[optB88-vdW//rev-vdW-DF2] reaction SiH4* → SiH3* + H* on Si-terminated IrSi(011) (axes b < a < c) precovered with 4.4 PF3 per nm², in-plane cell area 1.57 nm² (remark: the same calculation in rev-vdW-DF2 missed its lab check on clean surfaces' barriers; an adsorbed state may be short-lived; the saddle is mainly another motion than the bond's breaking): reverse activation barrier from the separately adsorbed products = 0.58 eV
[RPBE//rev-vdW-DF2] elementary step HCOOH* → HCOO* + H* on the Ru(10-15) surface precovered by 2.4 Me-amd nm⁻², 1.69 nm² cell, Me-amd: N,N'-dimethylacetamidinate: reverse activation barrier from the separately adsorbed products = 1.29 eV
[optB88-vdW//rev-vdW-DF2] reaction NiCp(NO)* → Ni(cyclo[CCHCHCHCH])(NO)* + H* on Ni-terminated δ-Ni2Si(100) (axes b < a < c) precovered with 15.3 Si per nm², in-plane cell area 1.05 nm² (remark: the same calculation in rev-vdW-DF2 missed its lab check on clean surfaces' barriers; the surface itself rearranges; an adsorbed state may be short-lived; a lower path, on which other bonds change too, may exist): reverse activation barrier from the separately adsorbed products = 2.82 eV
[rev-vdW-DF2] loss of one H atom from adsorbed CH3CH2OH to the Mo(110) surface, leaving CH3CH2O* and H*, at a chlorine precoverage of 8.9 atoms per nm², in-plane cell area 1.12 nm² (remark: this method missed its lab check on clean surfaces' barriers; the layer rearranges into a higher form than its reference, and a lower one may exist): reverse activation barrier from the separately adsorbed products = 1.35 eV
[RPBE//rev-vdW-DF2] dissociation of adsorbed Si2H6 into adsorbed SiH3SiH2 and H on CH2CHCH2-precovered Co/Si-terminated CoSi(100) (3.4 CH2CHCH2/nm²), in-plane cell area 1.17 nm² (remark: the layer rearranges into a higher form than its reference, and a lower one may exist): reverse activation barrier from the separately adsorbed products = 0.02 eV, apparent activation energy relative to the gas-phase reactant = 0.18 eV, difference in gas-referenced transition-state energy between the covered and clean surfaces (covered − clean) = 1.28 eV
[rev-vdW-DF2] reaction Si2Cl6* → 2 SiCl3* on Si-terminated NbSi2(10-12) precovered with 3.9 Si per nm², in-plane cell area 1.53 nm² (remark: this method missed its lab check on clean surfaces' barriers; the surface itself rearranges; the search may have missed a lower arrangement of the layer; DFT didn't follow the whole path): reverse activation barrier from the separately adsorbed products = 1.98 eV
[rev-vdW-DF2] the reaction SiH2I2* → SiHI2* + H* on Si-terminated tetragonal MoSi2(112) precovered with 4.0 N(CH3)2 per nm², 1.24 nm² cell (remark: this method missed its lab check on clean surfaces' barriers; the surface itself rearranges): reverse activation barrier from the separately adsorbed products = 1.00 eV
[optB88-vdW//rev-vdW-DF2] Al(CH3)3* ⟶ Al(CH3)2* + CH3* on Al/Ir-terminated IrAl(110) with an Cl areal density of 7.8 atoms per nm², in-plane cell area 1.02 nm² (remark: the same calculation in rev-vdW-DF2 missed its lab check on clean surfaces' barriers; the layer rearranges into a higher form than its reference, and a lower one may exist; only an estimate, as no saddle converged): reverse activation barrier from the separately adsorbed products = 0.34 eV
[optB88-vdW//rev-vdW-DF2] dissociation of adsorbed SiH3Cl into SiH3* and Cl* on the Ni/Si-terminated (111) surface of NiSi at a Cp precoverage of 1.9 nm⁻², in-plane cell area 1.54 nm² (remark: the same calculation in rev-vdW-DF2 missed its lab check on clean surfaces' barriers): reverse activation barrier from the separately adsorbed products = 1.67 eV, apparent activation energy relative to the gas-phase reactant = -0.28 eV
[r²SCAN+rVV10//rev-vdW-DF2] splitting of adsorbed O2 into 2 adsorbed oxygen atoms on the rhodium (211) surface carrying 1.7 cyclopentadienyl groups per square nanometer, in-plane cell area 1.78 nm² (remark: the same calculation in rev-vdW-DF2 missed its lab check on clean surfaces' barriers; the search may have missed a lower arrangement of the layer; the slab's lower magnetic state isn't used): reverse activation barrier from the separately adsorbed products = 2.87 eV
[rev-vdW-DF2] surface reaction N2H4(ads) → 2 NH2(ads) on Ir(111) with 1.9 preadsorbed Cp ligands per nm², in-plane cell area 1.61 nm² (remark: this method missed its lab check on clean surfaces' barriers; the layer rearranges into a lower form than its reference; the layer has a lower arrangement that the search missed): reverse activation barrier from the separately adsorbed products = 1.29 eV
[rev-vdW-DF2] the reaction Si2H6* → SiH3SiH2* + H* on Si-terminated Mo3Si(110) precovered with 7.4 Br per nm², 1.35 nm² cell (remark: this method missed its lab check on clean surfaces' barriers; the layer rearranges into a higher form than its reference, and a lower one may exist; an adsorbed state may be short-lived): reverse activation barrier from the separately adsorbed products = 0.72 eV
[rev-vdW-DF2] reaction Si3H8* → SiH3SiH2SiH2* + H* on Si-terminated CoSi2(111) precovered with 2.7 Me-amd per nm², 1.49 nm² cell, Me-amd: N,N'-dimethylacetamidinate (remark: this method missed its lab check on clean surfaces' barriers; the layer rearranges into a lower form than its reference; the layer has a lower arrangement that the search missed): reverse activation barrier from the separately adsorbed products = 1.58 eV
[rev-vdW-DF2] AlH(CH3)2(ads) → AlH(CH3)(ads) + CH3(ads) on the Al-terminated (100) surface of RuAl at a PF3 precoverage of 1.9 nm⁻², in-plane cell area 1.07 nm² (remark: this method missed its lab check on clean surfaces' barriers): reverse activation barrier from the separately adsorbed products = 0.34 eV, apparent activation energy relative to the gas-phase reactant = -1.35 eV, difference in gas-referenced transition-state energy between the covered and clean surfaces (covered − clean) = -0.03 eV
[RPBE//rev-vdW-DF2] WOCl4(a) → WOCl3(a) + Cl(a) on Si-terminated t-WSi2(112) predosed to a coverage of 12.1 O atoms/nm², in-plane cell area 1.24 nm² (remark: the surface itself rearranges; the layer rearranges into a higher form than its reference, and a lower one may exist; an adsorbed state may be short-lived; the barrier may be far too high, as the path may not begin at the reactant's lowest pose; may include a further rebuilding of the surface; a lower path, on which other bonds change too, may exist): reverse activation barrier from the separately adsorbed products = 0.94 eV
[optB88-vdW//rev-vdW-DF2] the reaction SiH4* → SiH3* + H* on Ru/Si-terminated CsCl-type RuSi(110) precovered with 6.2 CO per nm², 0.97 nm² cell (remark: the same calculation in rev-vdW-DF2 missed its lab check on clean surfaces' barriers): reverse activation barrier from the separately adsorbed products = 0.92 eV, apparent activation energy relative to the gas-phase reactant = -0.13 eV, difference in gas-referenced transition-state energy between the covered and clean surfaces (covered − clean) = 0.88 eV
[RPBE//rev-vdW-DF2] reaction Ti(N(CH3)2)4* → Ti(N(CH3)2)3* + N(CH3)2* on Si-terminated C54-TiSi2(111) precovered with 8.8 Si per nm², in-plane cell area 1.82 nm² (remark: the surface itself rearranges; the barrier may be far too high, as the path may not begin at the reactant's lowest pose; the search may have missed a lower arrangement of the layer): reverse activation barrier from the separately adsorbed products = 1.07 eV
[rev-vdW-DF2] the reaction CO* → C* + O* on Si-terminated NiSi2(111) precovered with 15.6 Si per nm², 1.15 nm² cell (remark: this method missed its lab check on clean surfaces' barriers; the surface itself rearranges; an adsorbed state may be short-lived; the barrier may be too high, as the path starts above the reactants' lowest state): reverse activation barrier from the separately adsorbed products = 1.19 eV
[rev-vdW-DF2] SiH2Cl2* scission to SiHCl2* + H* on Si-terminated PtSi (011) (axis convention b < a < c) precovered by 17.7 Pt nm⁻², in-plane cell area 1.58 nm² (remark: this method missed its lab check on clean surfaces' barriers; an adsorbed state may be short-lived): reverse activation barrier from the separately adsorbed products = 1.31 eV